DFT results

W2Ga5 (P4/mbm), (110) surface, ending in WGa2 over 2 Ga by r²SCAN => mean in-plane tensile surface stress 2.3 N/m
Hg2Mg (0 0 1) (I4/mmm, No. 139), top layer Hg, then Mg by r²SCAN => mean in-plane tensile surface stress 2.3 N/m
pyroxene CoGe2O6Sr (0 1 0), top layer 2 O, then Sr by r2SCAN+U => mean in-plane tensile surface stress 0.4 N/m
Ag6O8SSi (1 0 1) (I41/amd, No. 141), top layer half a layer of Ag2O2, then 2 O by r²SCAN => mean in-plane tensile surface stress 0.6 N/m
Au2Te3Ti (1 0 0) (C2/m, No. 12), top layer Au, then Te by r2SCAN+rVV10 => mean in-plane tensile surface stress -0.1 N/m
Ba8IrO2 (0 0 1) (C2/m, No. 12), top layer O, then Ba by r2SCAN+rVV10 => mean in-plane tensile surface stress -0.1 N/m
BaOSZn (0 0 1) (Cmcm, No. 63), top layer half a layer of BaZnS, then O by r²SCAN => mean in-plane tensile surface stress 0.7 N/m
Ca5SSe4 (1 0 5) (Immm, No. 71), top layer Ca5SSe4, then Ca5SSe4 by r2SCAN+rVV10 => mean in-plane tensile surface stress 1.0 N/m